Relaxed structures from a DFT study of the reaction O-H* + AsCl3 → O-AsCl2* + HCl (first ligand exchange) on hydroxylated α-Al2O3(0001), with 15.3 bridging OH per nm²

They can include metastable forms, forms that only their symmetry keeps from distorting, and reference structures, such as a clean host or a free molecule. Many lattices were held, and may come from another functional. Learned potentials proposed many of the starting structures, and made any amorphous part.

A slab (49 Al, 1 As, 3 Cl, 21 H and 84 O atoms), relaxed in r2SCAN+rVV10 with the first 35 atoms held:
158
Lattice="12.5758 0 0 -6.2879 10.891 0 0 0 25" pbc="T T F"
Al 0.001 0 6
Al 8.085 1.556 6
Al 3.594 3.112 6
Al -0.897 4.668 6
Al 7.187 6.224 6
Al 2.696 7.78 6
Al -1.796 9.335 6
O 11.002 0.59 6.137
O 1.299 1.069 6.137
O 3.871 1.453 6.137
O 6.511 2.146 6.137
O 9.383 2.625 6.137
O -0.621 3.009 6.137
O 2.019 3.702 6.137
O 4.892 4.181 6.137
O 7.464 4.565 6.137
O -2.472 5.258 6.137
O 0.401 5.737 6.137
O 2.972 6.121 6.137
O 5.612 6.814 6.137
O -4.091 7.293 6.137
O -1.519 7.677 6.137
O 1.121 8.369 6.137
O 3.994 8.848 6.137
O 6.565 9.233 6.137
O -3.37 9.925 6.137
O -0.498 10.404 6.137
O 2.074 10.789 6.137
Al 5.391 1.038 7.002
Al 0.899 2.594 7.002
Al 8.984 4.149 7.002
Al 4.492 5.705 7.002
Al 0.001 7.261 7.002
Al -4.491 8.817 7.002
Al 3.594 10.373 7.002
Al 2.695 0.519 7.279
Al 10.78 2.075 7.279
Al 6.29 3.631 7.278
Al 1.796 5.187 7.278
Al -2.694 6.742 7.279
Al 5.391 8.299 7.279
Al 0.899 9.855 7.278
O 4.276 0.067 8.277
O 6.788 0.559 8.274
O 9.599 0.931 8.277
O -0.215 1.622 8.278
O 2.295 2.116 8.275
O 5.108 2.489 8.276
O 7.87 3.179 8.278
O 10.381 3.671 8.275
O 0.616 4.043 8.277
O 3.378 4.735 8.28
O 5.889 5.227 8.279
O 8.7 5.599 8.277
O -1.114 6.29 8.277
O 1.4 6.782 8.276
O 4.208 7.154 8.28
O 6.969 7.845 8.281
O -3.094 8.338 8.276
O -0.283 8.711 8.275
O 2.481 9.402 8.277
O 4.991 9.894 8.277
O -4.774 10.267 8.276
Al 0.003 -0.001 9.15
Al 8.087 1.554 9.148
Al 3.594 3.109 9.145
Al -0.897 4.667 9.149
Al 2.694 7.781 9.149
Al -1.796 9.334 9.149
Al 7.189 6.222 9.152
Al 5.389 1.037 9.605
Al 0.896 2.595 9.609
Al 8.982 4.149 9.607
Al 4.488 5.706 9.604
Al -0.003 7.263 9.605
Al -4.493 8.817 9.608
Al 3.592 10.374 9.607
O 3.863 1.677 10.449
O 8.361 0.119 10.459
O 11.188 0.477 10.463
O 1.113 0.964 10.461
O 6.702 2.032 10.455
O 9.199 2.518 10.461
O -0.623 3.233 10.459
O 2.207 3.595 10.467
O 4.705 4.078 10.467
O 7.462 4.789 10.46
O -2.289 5.144 10.462
O 0.208 5.628 10.452
O 2.973 6.34 10.472
O 5.792 6.696 10.475
O 8.295 7.185 10.461
O -1.521 7.902 10.458
O 1.309 8.263 10.452
O 3.809 8.742 10.464
O 6.564 9.457 10.459
O -3.186 9.814 10.461
O -0.685 10.299 10.46
Al 2.695 0.517 11.388
Al 10.783 2.073 11.385
Al 6.297 3.625 11.377
Al 1.781 5.187 11.383
Al -2.694 6.74 11.384
Al 5.396 8.299 11.383
Al 0.898 9.852 11.383
Al 12.555 0.022 11.717
Al 8.067 1.572 11.715
Al 3.581 3.117 11.706
Al -0.921 4.686 11.718
Al 7.166 6.243 11.724
Al 2.673 7.801 11.714
Al -1.821 9.355 11.716
O 5.13 2.646 12.524
H 3.943 5.293 12.538
O 6.939 0.444 12.603
H 4.82 0.6 12.635
O 9.608 1.095 12.56
O -0.423 1.543 12.62
O 2.449 2.01 12.598
H 0.331 2.159 12.646
O 7.669 3.095 12.619
O -2.045 3.554 12.603
H 8.433 3.7 12.64
O 0.626 4.221 12.564
O 3.203 4.662 12.632
O 6.058 5.1 12.628
O 8.708 5.767 12.563
O -1.322 6.211 12.616
O 1.522 6.677 12.552
H -0.57 6.831 12.625
O 4.209 7.329 12.586
O 6.765 7.767 12.621
O -2.947 8.222 12.599
H 7.523 8.378 12.643
O -0.28 8.884 12.564
O 2.271 9.318 12.624
O 5.148 9.775 12.609
H 3.019 9.942 12.646
O -4.768 10.441 12.565
O -2.222 10.877 12.617
H 7.328 0.163 13.436
H -1.661 3.275 13.439
H 6.519 4.76 13.403
H -2.566 7.946 13.437
H 5.571 9.497 13.428
H 9.78 1.341 13.47
H 2.805 1.767 13.458
H 5.315 2.739 13.459
H 0.78 4.46 13.481
H 8.879 6.017 13.472
H 1.678 6.483 13.48
H 4.346 7.703 13.458
H -0.123 9.152 13.47
H -4.595 10.696 13.472
As 3.838 5.069 15.16
Cl 3.951 2.903 15.578
Cl 1.682 5.361 15.603
Cl 4.594 5.755 17.128

A slab (49 Al, 1 As, 3 Cl, 21 H and 84 O atoms), relaxed in r2SCAN+rVV10 with the first 35 atoms held:
158
Lattice="12.5758 0 0 -6.2879 10.891 0 0 0 25" pbc="T T F"
Al 0.001 0 6
Al 8.085 1.556 6
Al 3.594 3.112 6
Al -0.897 4.668 6
Al 7.187 6.224 6
Al 2.696 7.78 6
Al -1.796 9.335 6
O 11.002 0.59 6.137
O 1.299 1.069 6.137
O 3.871 1.453 6.137
O 6.511 2.146 6.137
O 9.383 2.625 6.137
O -0.621 3.009 6.137
O 2.019 3.702 6.137
O 4.892 4.181 6.137
O 7.464 4.565 6.137
O -2.472 5.258 6.137
O 0.401 5.737 6.137
O 2.972 6.121 6.137
O 5.612 6.814 6.137
O -4.091 7.293 6.137
O -1.519 7.677 6.137
O 1.121 8.369 6.137
O 3.994 8.848 6.137
O 6.565 9.233 6.137
O -3.37 9.925 6.137
O -0.498 10.404 6.137
O 2.074 10.788 6.137
Al 5.39 1.038 7.002
Al 0.899 2.594 7.002
Al 8.984 4.149 7.002
Al 4.492 5.705 7.002
Al 0.001 7.261 7.002
Al -4.49 8.817 7.002
Al 3.594 10.373 7.002
Al 2.695 0.519 7.279
Al 10.78 2.075 7.279
Al 6.29 3.631 7.277
Al 1.797 5.187 7.278
Al -2.694 6.742 7.279
Al 5.391 8.299 7.279
Al 0.899 9.854 7.278
O 4.277 0.067 8.278
O 6.788 0.559 8.275
O 9.599 0.932 8.277
O -0.215 1.622 8.279
O 2.295 2.116 8.276
O 5.108 2.489 8.276
O 7.87 3.179 8.278
O 10.381 3.671 8.276
O 0.617 4.043 8.277
O 3.378 4.735 8.279
O 5.889 5.227 8.278
O 8.7 5.599 8.278
O -1.114 6.29 8.277
O 1.4 6.782 8.277
O 4.208 7.154 8.281
O 6.969 7.845 8.281
O -3.094 8.338 8.277
O -0.283 8.711 8.276
O 2.481 9.402 8.277
O 4.992 9.894 8.277
O -4.774 10.267 8.277
Al 8.087 1.554 9.148
Al 3.594 3.11 9.145
Al -0.897 4.667 9.149
Al 2.695 7.781 9.149
Al -1.795 9.334 9.15
Al 0.003 0 9.15
Al 7.189 6.222 9.153
Al 5.389 1.037 9.606
Al 0.897 2.595 9.609
Al 8.983 4.149 9.607
Al 4.489 5.706 9.603
Al -0.003 7.263 9.606
Al -4.492 8.817 9.608
Al 3.592 10.374 9.608
O 3.864 1.676 10.449
O 8.361 0.12 10.459
O 11.188 0.477 10.464
O 1.113 0.965 10.462
O 6.702 2.032 10.455
O 9.199 2.519 10.461
O -0.622 3.233 10.46
O 2.208 3.596 10.468
O 4.706 4.078 10.466
O 7.462 4.789 10.46
O -2.288 5.144 10.463
O 0.209 5.628 10.453
O 2.973 6.341 10.471
O 5.793 6.696 10.474
O 8.296 7.186 10.463
O -1.521 7.902 10.459
O 1.309 8.263 10.454
O 3.809 8.742 10.464
O 6.565 9.457 10.46
O -3.186 9.813 10.463
O -0.685 10.299 10.46
Al 2.696 0.518 11.388
Al 10.783 2.073 11.385
Al 6.297 3.626 11.377
Al 1.782 5.187 11.383
Al -2.693 6.74 11.384
Al 5.395 8.298 11.384
Al 0.898 9.852 11.384
Al 12.555 0.022 11.718
Al 8.068 1.572 11.715
Al 3.581 3.118 11.706
Al -0.92 4.687 11.718
Al 7.167 6.243 11.724
Al 2.674 7.802 11.715
Al -1.821 9.356 11.716
O 5.13 2.647 12.524
H 3.944 5.296 12.539
O 6.94 0.444 12.603
H 4.822 0.601 12.634
O 9.607 1.096 12.562
O -0.423 1.543 12.622
O 2.451 2.01 12.6
H 0.331 2.159 12.646
O 7.67 3.096 12.619
O -2.043 3.554 12.605
H 8.433 3.701 12.639
O 0.627 4.22 12.563
O 3.205 4.663 12.631
O 6.059 5.1 12.628
O 8.709 5.767 12.563
O -1.321 6.211 12.617
O 1.523 6.677 12.554
H -0.569 6.831 12.626
O 4.21 7.328 12.585
O 6.764 7.766 12.622
O -2.945 8.222 12.601
H 7.521 8.379 12.646
O -0.28 8.885 12.565
O 2.27 9.319 12.624
O 5.148 9.775 12.61
H 3.019 9.942 12.648
O -4.768 10.441 12.566
O -2.221 10.878 12.618
H 7.33 0.164 13.436
H -1.651 3.273 13.438
H 6.519 4.76 13.403
H -2.557 7.941 13.434
H 5.565 9.498 13.431
H 9.775 1.35 13.47
H 2.817 1.76 13.454
H 5.312 2.748 13.459
H 0.784 4.46 13.48
H 8.881 6.019 13.471
H 1.686 6.482 13.48
H 4.349 7.695 13.46
H -0.127 9.16 13.47
H -4.598 10.703 13.472
As 3.854 5.078 15.164
Cl 3.994 2.916 15.586
Cl 1.693 5.343 15.597
Cl 4.59 5.777 17.133

A slab (49 Al, 1 As, 3 Cl, 21 H and 84 O atoms), relaxed in r2SCAN+rVV10 with the first 35 atoms held:
158
Lattice="12.5758 0 0 -6.2879 10.891 0 0 0 25" pbc="T T F"
Al 0.001 0 6
Al 8.085 1.556 6
Al 3.594 3.112 6
Al -0.897 4.668 6
Al 7.187 6.224 6
Al 2.696 7.78 6
Al -1.796 9.335 6
O 11.002 0.59 6.137
O 1.299 1.069 6.137
O 3.871 1.453 6.137
O 6.511 2.146 6.137
O 9.383 2.625 6.137
O -0.621 3.009 6.137
O 2.019 3.702 6.137
O 4.892 4.181 6.137
O 7.464 4.565 6.137
O -2.472 5.258 6.137
O 0.401 5.737 6.137
O 2.972 6.121 6.137
O 5.612 6.814 6.137
O -4.091 7.293 6.137
O -1.519 7.677 6.137
O 1.121 8.369 6.137
O 3.994 8.848 6.137
O 6.565 9.233 6.137
O -3.37 9.925 6.137
O -0.498 10.404 6.137
O 2.074 10.789 6.137
Al 5.391 1.038 7.002
Al 0.899 2.594 7.002
Al 8.984 4.149 7.002
Al 4.492 5.705 7.002
Al 0.001 7.261 7.002
Al -4.491 8.817 7.002
Al 3.594 10.373 7.002
Al 2.696 0.52 7.279
Al 10.78 2.074 7.277
Al 6.288 3.631 7.279
Al 1.798 5.186 7.278
Al -2.694 6.742 7.278
Al 5.391 8.298 7.279
Al 0.899 9.856 7.278
O 4.275 0.067 8.279
O 6.786 0.559 8.274
O 9.6 0.932 8.273
O -0.214 1.621 8.276
O 2.296 2.116 8.275
O 5.104 2.489 8.277
O 7.871 3.179 8.276
O 10.381 3.671 8.273
O 0.615 4.044 8.277
O 3.376 4.736 8.281
O 5.887 5.226 8.277
O 8.7 5.6 8.277
O -1.113 6.29 8.278
O 1.397 6.783 8.28
O 4.207 7.154 8.278
O 6.973 7.844 8.278
O -3.09 8.339 8.28
O -0.283 8.71 8.278
O 2.479 9.402 8.277
O 4.992 9.893 8.272
O -4.769 10.265 8.278
Al 8.086 1.555 9.149
Al -0.899 4.665 9.144
Al 2.697 7.782 9.146
Al -1.792 9.339 9.15
Al -6.284 10.886 9.146
Al 3.593 3.111 9.155
Al 7.186 6.221 9.151
Al 5.389 1.044 9.609
Al 0.898 2.589 9.605
Al 8.976 4.147 9.605
Al 4.487 5.706 9.61
Al 0.002 7.263 9.602
Al -4.487 8.817 9.61
Al 3.593 10.376 9.603
O 8.365 0.131 10.447
O 11.193 0.47 10.457
O 1.115 0.957 10.454
O 3.866 1.675 10.463
O 6.7 2.046 10.451
O 9.203 2.52 10.46
O -0.625 3.225 10.455
O 2.201 3.592 10.459
O 4.697 4.077 10.467
O 7.461 4.792 10.459
O -2.289 5.138 10.46
O 0.205 5.631 10.466
O 2.96 6.352 10.468
O 5.797 6.702 10.463
O 8.302 7.187 10.465
O -1.512 7.887 10.466
O 1.299 8.266 10.473
O 3.813 8.741 10.452
O 6.568 9.451 10.455
O -3.174 9.803 10.48
O -0.686 10.297 10.461
Al 2.695 0.517 11.386
Al 10.783 2.052 11.384
Al 6.287 3.632 11.391
Al 1.788 5.186 11.371
Al -2.693 6.731 11.373
Al 5.396 8.294 11.385
Al 0.912 9.89 11.395
Al 12.566 0.008 11.711
Al 8.074 1.593 11.718
Al 3.565 3.142 11.73
Al -0.938 4.645 11.708
Al 7.167 6.242 11.721
Al 2.687 7.821 11.704
Al -1.78 9.329 11.714
O 6.923 0.481 12.547
O 0.62 4.227 12.55
H 4.866 0.616 12.587
O 9.609 1.086 12.552
O -0.414 1.53 12.614
O 2.435 2.002 12.585
H 0.347 2.137 12.627
O 5.108 2.669 12.552
O 7.661 3.107 12.621
O 10.523 3.526 12.601
O 3.14 4.68 12.617
O 6.032 5.118 12.595
H 3.901 5.288 12.649
O 8.713 5.772 12.56
O -1.332 6.16 12.636
H -0.484 6.625 12.64
O 1.488 6.731 12.611
O 4.205 7.322 12.565
O 6.764 7.762 12.622
O -2.892 8.207 12.633
O 2.288 9.336 12.599
O 5.15 9.773 12.598
H 3.03 9.964 12.644
O -4.754 10.432 12.56
O -2.178 10.884 12.623
H 8.408 3.731 12.652
H 7.505 8.392 12.658
O -0.253 9.01 12.651
H 0.188 8.183 12.879
H 7.122 0.183 13.438
H -1.677 3.25 13.441
H 6.371 4.832 13.447
H 1.862 6.44 13.449
H -2.438 7.84 13.398
H 5.526 9.504 13.441
H 9.769 1.306 13.471
H 2.697 1.765 13.48
H 5.315 2.757 13.484
H 0.814 4.384 13.473
H 8.864 6.022 13.473
H 4.369 7.588 13.47
H -4.645 10.716 13.473
As -1.987 10.109 15.114
Cl 5.722 0.851 15.521
Cl 2.447 0.377 15.576
Cl -1.821 9.107 17.092

A slab (49 Al, 1 As, 2 Cl, 20 H and 84 O atoms), relaxed in r2SCAN+rVV10 with the first 35 atoms held:
156
Lattice="12.5758 0 0 -6.2879 10.891 0 0 0 25" pbc="T T F"
Al 0.001 0 6
Al 8.085 1.556 6
Al 3.594 3.112 6
Al -0.897 4.668 6
Al 7.187 6.224 6
Al 2.696 7.78 6
Al -1.796 9.335 6
O 11.002 0.59 6.137
O 1.299 1.069 6.137
O 3.871 1.453 6.137
O 6.511 2.146 6.137
O 9.383 2.625 6.137
O -0.621 3.009 6.137
O 2.019 3.702 6.137
O 4.892 4.181 6.137
O 7.464 4.565 6.137
O -2.472 5.258 6.137
O 0.401 5.737 6.137
O 2.972 6.121 6.137
O 5.612 6.814 6.137
O -4.091 7.293 6.137
O -1.519 7.677 6.137
O 1.121 8.369 6.137
O 3.994 8.848 6.137
O 6.565 9.233 6.137
O -3.37 9.925 6.137
O -0.498 10.404 6.137
O 2.074 10.789 6.137
Al 5.391 1.038 7.002
Al 0.899 2.594 7.002
Al 8.984 4.149 7.002
Al 4.492 5.705 7.002
Al 0.001 7.261 7.002
Al -4.491 8.817 7.002
Al 3.594 10.373 7.002
Al 2.696 0.517 7.278
Al 10.779 2.074 7.278
Al 6.29 3.631 7.278
Al 1.797 5.19 7.278
Al -2.694 6.743 7.278
Al 5.391 8.298 7.279
Al 0.899 9.855 7.279
O 4.274 0.07 8.282
O 6.786 0.56 8.277
O 9.599 0.932 8.277
O -0.214 1.623 8.279
O 2.296 2.116 8.28
O 5.106 2.487 8.279
O 7.871 3.176 8.279
O 10.385 3.667 8.275
O 0.617 4.045 8.282
O 3.375 4.735 8.282
O 5.89 5.223 8.272
O 8.703 5.597 8.275
O -1.111 6.29 8.278
O 1.398 6.785 8.277
O 4.207 7.152 8.278
O 6.973 7.845 8.275
O -3.093 8.34 8.272
O -0.281 8.713 8.278
O 2.477 9.404 8.277
O 4.991 9.895 8.272
O -4.775 10.269 8.277
Al 3.597 3.112 9.143
Al -0.899 4.669 9.148
Al 7.191 6.219 9.146
Al 6.286 10.888 9.147
Al 8.086 1.553 9.155
Al 2.694 7.785 9.152
Al -1.796 9.334 9.153
Al 5.39 1.036 9.61
Al 0.895 2.59 9.601
Al 8.985 4.145 9.608
Al 4.495 5.71 9.603
Al -0.003 7.274 9.609
Al -4.491 8.812 9.603
Al 3.587 10.374 9.608
O 5.811 6.695 10.443
O -1.53 7.902 10.448
O 3.81 8.741 10.446
O 8.358 0.125 10.459
O 11.187 0.475 10.462
O 1.106 0.964 10.468
O 3.86 1.684 10.469
O 6.695 2.036 10.464
O 9.203 2.518 10.467
O -0.61 3.227 10.47
O 2.202 3.593 10.47
O 4.707 4.076 10.459
O 7.466 4.784 10.457
O -2.276 5.136 10.456
O 0.225 5.644 10.469
O 2.961 6.35 10.461
O 8.305 7.182 10.455
O 1.312 8.253 10.474
O 6.561 9.451 10.45
O -3.189 9.813 10.459
O -0.691 10.3 10.464
Al 1.814 5.207 11.345
Al 2.686 0.514 11.368
Al 10.787 2.069 11.394
Al 6.299 3.627 11.389
Al -2.691 6.737 11.377
Al 5.4 8.28 11.377
Al 0.898 9.858 11.399
Al 8.067 1.573 11.727
Al 3.593 3.141 11.704
Al -0.901 4.681 11.715
Al 7.174 6.236 11.713
Al 2.7 7.825 11.731
Al -1.822 9.364 11.727
Al 6.247 10.866 11.715
O 4.247 7.306 12.491
O -0.277 8.891 12.531
O -4.765 10.453 12.543
O 4.039 0.015 12.611
O 6.927 0.453 12.594
H 4.807 0.613 12.646
O 9.612 1.105 12.564
O -0.435 1.485 12.646
O 2.384 2.074 12.616
O 5.105 2.657 12.569
O 7.661 3.097 12.623
O -2.004 3.55 12.61
O 0.664 4.345 12.613
O 3.191 4.678 12.602
O 6.034 5.111 12.587
H 3.951 5.293 12.611
O 8.715 5.757 12.554
O -1.318 6.209 12.588
H -0.619 6.883 12.607
O 6.779 7.758 12.605
O -2.937 8.221 12.609
H 7.542 8.359 12.63
O 2.274 9.335 12.614
O 5.124 9.749 12.586
H 0.418 1.936 12.674
H 8.403 3.726 12.652
O 1.607 6.701 12.715
H 3.024 9.953 12.663
H 1.074 3.496 12.823
H 4.376 7.398 13.441
H -2.553 7.948 13.448
H 7.238 0.154 13.453
H 9.773 1.329 13.482
H 2.755 1.765 13.45
H 5.283 2.901 13.478
H -1.64 3.299 13.463
H 6.37 4.87 13.454
H 8.891 6.004 13.463
H -0.067 8.869 13.471
H 5.424 9.46 13.451
H -4.557 10.55 13.472
As 1.616 6.023 14.325
Cl 0.132 7.473 15.291
Cl 3.4 7.018 15.358

A slab (49 Al, 1 As, 2 Cl, 20 H and 84 O atoms), relaxed in r2SCAN+rVV10 with the first 35 atoms held:
156
Lattice="12.5758 0 0 -6.2879 10.891 0 0 0 25" pbc="T T F"
Al 0.001 0 6
Al 8.085 1.556 6
Al 3.594 3.112 6
Al -0.897 4.668 6
Al 7.187 6.224 6
Al 2.696 7.78 6
Al -1.796 9.335 6
O 11.002 0.59 6.137
O 1.299 1.069 6.137
O 3.871 1.453 6.137
O 6.511 2.146 6.137
O 9.383 2.625 6.137
O -0.621 3.009 6.137
O 2.019 3.702 6.137
O 4.892 4.181 6.137
O 7.464 4.565 6.137
O -2.472 5.258 6.137
O 0.401 5.737 6.137
O 2.972 6.121 6.137
O 5.612 6.814 6.137
O -4.091 7.293 6.137
O -1.519 7.677 6.137
O 1.121 8.369 6.137
O 3.994 8.848 6.137
O 6.565 9.233 6.137
O -3.37 9.925 6.137
O -0.498 10.404 6.137
O 2.074 10.789 6.137
Al 5.391 1.038 7.002
Al 0.899 2.594 7.002
Al 8.984 4.149 7.002
Al 4.492 5.705 7.002
Al 0.001 7.261 7.002
Al -4.491 8.817 7.002
Al 3.594 10.373 7.002
Al 2.696 0.518 7.278
Al 10.779 2.075 7.279
Al 6.289 3.63 7.279
Al 1.797 5.187 7.278
Al -2.693 6.742 7.278
Al 5.39 8.301 7.28
Al 0.899 9.856 7.278
O 4.279 0.064 8.277
O 6.789 0.561 8.275
O 9.598 0.935 8.277
O -0.213 1.623 8.276
O 2.297 2.113 8.271
O 5.107 2.489 8.278
O 7.867 3.181 8.282
O 10.378 3.671 8.273
O 0.618 4.045 8.278
O 3.377 4.736 8.285
O 5.887 5.227 8.279
O 8.697 5.599 8.277
O -1.109 6.287 8.278
O 1.404 6.78 8.279
O 4.202 7.151 8.285
O 6.968 7.846 8.277
O -3.093 8.338 8.271
O -0.277 8.709 8.277
O 2.477 9.406 8.276
O 4.991 9.896 8.274
O -4.772 10.267 8.274
Al 3.594 3.105 9.144
Al -0.898 4.663 9.148
Al 7.185 6.226 9.144
Al 2.691 7.79 9.145
Al -1.792 9.33 9.15
Al 0.003 0 9.152
Al 8.087 1.556 9.156
Al 5.393 1.029 9.607
Al 0.892 2.588 9.604
Al 8.979 4.153 9.608
Al 4.486 5.706 9.608
Al 0.003 7.261 9.609
Al -4.488 8.822 9.603
Al 3.594 10.383 9.609
O -0.627 3.238 10.446
O 8.302 7.186 10.449
O -1.521 7.896 10.447
O 3.812 8.738 10.444
O 6.57 9.468 10.447
O 8.361 0.127 10.459
O 11.191 0.488 10.458
O 1.118 0.963 10.461
O 3.87 1.667 10.456
O 6.694 2.035 10.463
O 9.191 2.527 10.467
O 2.212 3.574 10.453
O 4.699 4.075 10.47
O 7.452 4.797 10.467
O -2.284 5.149 10.457
O 0.231 5.642 10.475
O 2.961 6.327 10.506
O 5.788 6.709 10.469
O 1.321 8.24 10.469
O -3.178 9.806 10.458
O -0.676 10.291 10.457
Al 2.7 0.496 11.387
Al 10.78 2.083 11.39
Al 6.284 3.63 11.371
Al 1.803 5.144 11.382
Al -2.689 6.741 11.381
Al 5.404 8.34 11.381
Al 0.913 9.85 11.39
Al -0.014 0.038 11.726
Al 8.059 1.584 11.731
Al 3.563 3.082 11.708
Al -0.914 4.694 11.716
Al 7.181 6.267 11.702
Al 2.714 7.792 11.705
Al -1.801 9.345 11.718
O 0.64 4.224 12.515
O -0.256 8.867 12.529
O 6.94 0.441 12.604
H 4.841 0.573 12.642
O 9.603 1.123 12.564
O -0.419 1.559 12.617
O 2.437 1.976 12.597
H 0.332 2.178 12.636
O 5.119 2.673 12.55
O 7.637 3.127 12.616
O -2.041 3.569 12.598
H 8.396 3.738 12.644
O 3.169 4.61 12.633
H 4.021 5.067 12.606
O 5.978 5.18 12.607
O 8.697 5.765 12.56
O -1.328 6.211 12.613
H -0.603 6.858 12.648
O 4.251 7.445 12.623
O 6.781 7.785 12.593
O -2.936 8.219 12.596
H 7.529 8.407 12.634
O 2.302 9.316 12.589
O 5.127 9.814 12.566
H 3.06 9.925 12.632
O -4.763 10.424 12.554
O -2.213 10.866 12.615
H 4.706 6.618 12.826
O 1.61 6.705 12.79
H -1.678 3.31 13.45
H -2.567 7.952 13.443
H 5.361 9.458 13.427
H 7.278 0.139 13.453
H 9.786 1.328 13.482
H 2.785 1.718 13.455
H 5.321 2.801 13.476
H 0.786 4.361 13.46
H 6.343 4.893 13.452
H 8.88 6.016 13.466
H -0.046 8.954 13.465
H -4.591 10.635 13.472
As 2.203 6.683 14.43
Cl 1.005 5.029 15.412
Cl 0.92 8.291 15.38

A slab (49 Al, 1 As, 2 Cl, 20 H and 84 O atoms), relaxed in r2SCAN+rVV10 with the first 35 atoms held:
156
Lattice="12.5758 0 0 -6.2879 10.891 0 0 0 25" pbc="T T F"
Al 0.001 0 6
Al 8.085 1.556 6
Al 3.594 3.112 6
Al -0.897 4.668 6
Al 7.187 6.224 6
Al 2.696 7.78 6
Al -1.796 9.335 6
O 11.002 0.59 6.137
O 1.299 1.069 6.137
O 3.871 1.453 6.137
O 6.511 2.146 6.137
O 9.383 2.625 6.137
O -0.621 3.009 6.137
O 2.019 3.702 6.137
O 4.892 4.181 6.137
O 7.464 4.565 6.137
O -2.472 5.258 6.137
O 0.401 5.737 6.137
O 2.972 6.121 6.137
O 5.612 6.814 6.137
O -4.091 7.293 6.137
O -1.519 7.677 6.137
O 1.121 8.369 6.137
O 3.994 8.848 6.137
O 6.565 9.233 6.137
O -3.37 9.925 6.137
O -0.498 10.404 6.137
O 2.074 10.789 6.137
Al 5.391 1.038 7.002
Al 0.899 2.594 7.002
Al 8.984 4.149 7.002
Al 4.492 5.705 7.002
Al 0.001 7.261 7.002
Al -4.491 8.817 7.002
Al 3.594 10.373 7.002
Al 2.696 0.519 7.277
Al 10.779 2.075 7.278
Al 6.289 3.631 7.279
Al 1.797 5.187 7.278
Al -2.694 6.742 7.278
Al 5.391 8.299 7.279
Al 0.898 9.856 7.277
O 4.277 0.066 8.276
O 6.789 0.56 8.276
O 9.598 0.932 8.277
O -0.214 1.622 8.275
O 2.297 2.115 8.273
O 5.108 2.488 8.276
O 7.869 3.178 8.279
O 10.38 3.671 8.272
O 0.618 4.046 8.277
O 3.376 4.739 8.287
O 5.888 5.227 8.275
O 8.7 5.6 8.276
O -1.109 6.288 8.279
O 1.401 6.782 8.28
O 4.203 7.152 8.286
O 6.97 7.845 8.277
O -3.093 8.338 8.273
O -0.279 8.71 8.278
O 2.477 9.404 8.278
O 4.991 9.894 8.275
O -4.773 10.267 8.274
Al 0.003 0 9.146
Al 3.597 3.106 9.148
Al -0.899 4.664 9.148
Al 7.187 6.221 9.148
Al 2.691 7.786 9.145
Al -1.794 9.334 9.15
Al 8.086 1.556 9.154
Al 5.392 1.035 9.608
Al 0.895 2.591 9.604
Al 8.982 4.15 9.607
Al 4.487 5.704 9.61
Al -0.004 7.264 9.609
Al -4.488 8.818 9.604
Al 3.592 10.38 9.606
O -0.626 3.237 10.445
O -1.527 7.9 10.449
O 8.361 0.12 10.461
O 11.19 0.48 10.459
O 1.115 0.964 10.458
O 3.873 1.676 10.458
O 6.698 2.032 10.464
O 9.198 2.52 10.463
O 2.215 3.581 10.452
O 4.706 4.076 10.465
O 7.462 4.789 10.458
O -2.282 5.148 10.456
O 0.228 5.646 10.474
O 2.954 6.344 10.503
O 5.797 6.701 10.457
O 8.295 7.187 10.458
O 1.312 8.25 10.474
O 3.811 8.74 10.452
O 6.568 9.46 10.451
O -3.184 9.814 10.459
O -0.683 10.296 10.456
Al 2.7 0.515 11.384
Al 10.785 2.08 11.386
Al 6.295 3.627 11.385
Al 1.801 5.147 11.375
Al -2.697 6.743 11.381
Al 5.406 8.305 11.363
Al 0.896 9.856 11.392
Al 12.558 0.027 11.713
Al 8.067 1.573 11.726
Al 3.581 3.121 11.717
Al -0.918 4.696 11.715
Al 7.166 6.243 11.716
Al 2.691 7.813 11.706
Al -1.817 9.354 11.717
O 0.637 4.227 12.508
O 4.238 7.329 12.545
O -0.273 8.876 12.53
O 6.937 0.441 12.6
H 4.825 0.593 12.647
O 9.612 1.103 12.562
O -0.418 1.548 12.614
O 2.444 2.005 12.598
H 0.341 2.158 12.631
O 5.118 2.658 12.563
O 7.663 3.099 12.622
O -2.037 3.562 12.6
H 8.417 3.714 12.644
O 3.18 4.664 12.613
O 6.036 5.113 12.601
H 3.955 5.254 12.6
O 8.705 5.765 12.556
O -1.332 6.215 12.613
H -0.607 6.862 12.642
O 6.762 7.768 12.614
O -2.948 8.224 12.597
H 7.521 8.378 12.644
O 2.289 9.32 12.615
O 5.143 9.781 12.59
H 3.035 9.947 12.647
O -4.767 10.437 12.557
O -2.223 10.876 12.617
O 1.568 6.724 12.792
H 2.809 1.733 13.444
H -1.661 3.3 13.445
H 6.421 4.832 13.436
H 4.508 7.553 13.436
H -2.575 7.954 13.441
H 5.525 9.51 13.429
H 7.264 0.15 13.456
H 9.78 1.344 13.474
H 5.291 2.886 13.476
H 0.801 4.339 13.452
H 8.895 5.997 13.466
H -0.081 8.982 13.468
H -4.592 10.675 13.468
As 2.123 6.703 14.435
Cl 1.023 5.002 15.415
Cl 0.786 8.249 15.404
